Computed values

With ωB97X-D3(BJ), we obtain for gaseous IrF3(NH2)⁺ (triplet, cation of: amidotrifluoroiridium) (remark: a ground state's spin is unsure) a Hirshfeld spin on NH2 of -0.61.